Simulation summary

## amorphous indium gallium zinc oxide with an atomic ratio of In:Ga:Zn = 3:1:1, O atom (bonded to 2 In and 2 Zn; 2.33 Å from the defect) at an O vacancy (charge +2; the missing O was bonded to 2 In and 2 Zn; nearest metals In at 2.0 Å, In at 2.2 Å, Zn at 2.6 Å, Zn at 2.9 Å and Zn at 3.1 Å)
DFT-r2SCAN results
remark: such values missed their lab check; a learned potential made the glass; includes a lasting rearrangement of the glass
C_Q (e²qQ/h) of ¹⁷O: -3.07 MHz
electric field gradient asymmetry parameter: 0.57

## amorphous indium gallium zinc oxide with an atomic ratio of In:Ga:Zn = 1:4:1, O atom (bonded to 1 In, 1 Ga and 1 Zn; 3.19 Å from the defect) at an O vacancy holding two H (charge +2; as one H on metal and a hydroxyl; the missing O was bonded to 1 In, 1 Ga and 2 Zn; nearest metals Zn at 1.9 Å, Zn at 2.0 Å, Ga at 2.2 Å, In at 2.4 Å and Ga at 3.5 Å)
HSE06 on r2SCAN geometries results
remark: such values missed their lab check; a learned potential made the glass; the structure isn't a minimum in HSE06
C_Q (e²qQ/h) of ¹⁷O: 6.07 MHz